DFT results

r²SCAN+rVV10 gives the monoclinic TlNbI$_3$Br$_2$Cl (201) surface (space group Cc, monoclinic) a surface energy per unit area of 0.20 J m-2.
Eliashberg theory (on r²SCAN's linear response, with PBEsol's spin-orbit correction) predicts that LiScIrH6 (space group F-43m) (spin-orbit: if heavy) has an isotropic Eliashberg T$_c$ of 6.3 K, an anisotropic Eliashberg Tc with the r2SCAN functional (incl. SOC correction, if any) of 5.4 K, an electron-phonon coupling parameter λ$_{el}$-ph of 0.68, a logarithmic average phonon frequency ω$_{log}$ in r2SCAN, including any spin-orbit correction of 27.8 meV, a r2SCAN electronic specific heat coefficient γ, including any spin-orbit correction of 7.67 mJ/(mol K²) and an intrinsic London penetration depth from r²SCAN, with any correction for spin-orbit coupling of 91 nm.
HSE06 predicts that tetragonal AgMg$_2$AlSe$_4$ (space group I$\bar{4}$2m, tetragonal) has a calculated E$_g$ of 2.91 eV.
r²SCAN0 gives tetragonal NaHoF$_4$ (space group I4$_1$/a, tetragonal) (remark: 4f levels left out) a calculated minimum direct band gap of 10.52 eV.
Boltzmann equation in r²SCAN predicts that orthorhombic CsBaVSe$_4$ (space group Pnma, orthorhombic) (temperature: 300) has an orientation-averaged phonon thermal conductivity at 300 K from r²SCAN Boltzmann transport calculations of 0.23 W/m·K, a minimum over directions of the lattice thermal conductivity κ$_l$ at 300 K from r2SCAN Boltzmann transport of 0.18 W/m·K, a ratio of κ$_L$ in the most conductive direction to that in the least conductive at 300 K (Boltzmann transport, r²SCAN) of 1.77, a mean relative phonon linewidth at 300 K (r2SCAN) of 7.9 % and a relative coherence contribution to the lattice thermal conductivity at 300 K (r2SCAN) of 45 %.
Boltzmann equation in r²SCAN+U predicts that tetragonal Sr$_2$AgCu$_2$V$_3$O$_{12}$ (space group I4$_1$/a, tetragonal) (temperature: 300) (remark: without scattering by spins) has a directionally averaged κ$_L$ at 300 K (BTE, r2SCAN+U) of 1.12 W/m·K, a minimum over directions of the lattice thermal conductivity κ$_l$ at 300 K from Boltzmann transport using r2SCAN with a Hubbard U correction of 0.97 W/m·K and a r2SCAN+U Boltzmann-transport phonon thermal conductivity anisotropy factor (highest/lowest direction) at T = 300 K of 1.24.
strained cells' stresses (r²SCAN+rVV10) predicts that Cd4Sb3As (space group P21) (temperature: 600, bands: hse06, carriers: electrons, doping: 19) has a P-wave modulus M as provided to AMSET of 82 GPa.
strained cells' stresses (r²SCAN) gives tetragonal CuAuGaAlTe$_4$ (space group I$\bar{4}$, tetragonal) (temperature: 900, bands: hse06, carriers: holes, doping: 19) a P-wave modulus M as provided to AMSET of 87 GPa.
r²SCAN+U gives orthorhombic KBaCuO$_3$ (space group Pbca, orthorhombic) a theoretical density of 4.41 g/cm^3 and an energy relative to competing phases of 83 meV atom⁻¹.
r²SCAN+U predicts that rhombohedral Zn$_2$BeFeSi$_2$O$_8$ (space group R3, rhombohedral) has a shear elastic modulus of 44 GPa and a Young's modulus of 119 GPa.
HSE06 predicts that trigonal MgBeMn$_2$Al$_4$Mo$_3$O$_{16}$ (space group P3m1, trigonal) has a volume of 10.1 Å^3/atom.
r²SCAN, intrinsic part, bands filled at 300 K gives monoclinic PtAuInBi (space group P2$_1$/m, monoclinic) an unconventional spin Hall conductivity (r²SCAN, spin polarisation along the spin flow) of 207 ħ/e S/cm and a spin Hall conductivity (r2SCAN) of 291 ħ/e S/cm.
r2SCAN predicts that the monoclinic Os$_8$Al$_4$Ge$_3$Si$_6$ (101) surface (space group Cc, monoclinic) (remark: may be polar) has a surface energy per unit area of 2.27 J m-2.
PBEsol gives rhombohedral Hf$_3$NH$_4$ (space group R$\bar{3}$m, rhombohedral) a K$_0$ of 186 GPa.
HSE06 predicts that tetragonal RbCu$_2$SiS$_2$F$_3$ (space group P$\bar{4}$, tetragonal) has a calculated E$_g$ of 2.03 eV.
r²SCAN+rVV10 predicts that In2TaW3O12 (space group Pn-3m) has a calculated E$_g$ of 0.00 eV.
r2SCAN gives tetragonal TlCu$_4$S$_3$ (space group P4/mmm, tetragonal) a reflectance difference between polarizations at 555 nm of 0 points.
r2SCAN predicts that rhombohedral Ni$_4$AlSi$_3$ (space group R3, rhombohedral) has a volume of 11.2 Å^3/atom.
r²SCAN+rVV10 gives the (0001) surface of Th3O4S (space group R-3m) a surface energy per unit area of 1.22 J m-2.
r2SCAN gives orthorhombic Pd$_{12}$P$_2$H$_5$ (space group Pmm2, orthorhombic) a theoretical density of 10.02 g/cm^3, an energy relative to competing phases of 24 meV atom⁻¹, a cohesive energy of 3.81 eV per atom and a total density of states (TDOS) at E$_F$ of 0.29 per eV per atom.
the Boltzmann equation for a metal (r²SCAN, scaled by Ziman's formula, with PBEsol's spin-orbit correction) predicts that tetragonal Hf$_2$CN (space group P4/mmm, tetragonal) (spin-orbit: if heavy) has a r2SCAN Ziman electron-phonon resistivity at 77 K, SOC-corrected where applicable of 1.33 μΩ·cm.
G0W0@r²SCAN, before the exciton gives tetragonal Be$_2$PtS$_3$ (space group P$\bar{4}$m2, tetragonal) a calculated G₀W₀ quasiparticle gap (excitonic effects neglected) of 2.37 eV.
r2SCAN predicts that SrLaFeMoO6 (space group P21) has a shear elastic modulus of 67 GPa and a Young's modulus of 177 GPa.
r²SCAN, harmonic gives tetragonal LiPd$_2$Ga (space group I4/mmm, tetragonal) a min ω$_{opt}$(Γ) (r2SCAN, < 0 if imaginary) of 117 cm-1, a maximum Γ-point phonon frequency ω$_{max}$ (r²SCAN, no non-analytic term correction) of 401 cm-1, an ω$_{min}$ at cell-doubling q-points (r2SCAN, negative if imaginary) of 72 cm-1, a max. imag. phonon freq. (r2SCAN, listed as negative, 0 if none) of 0 cm-1, a maximum phonon frequency (r2SCAN) of 405 cm-1 and an avg. phonon freq. (DFT, r2SCAN) of 202 cm-1.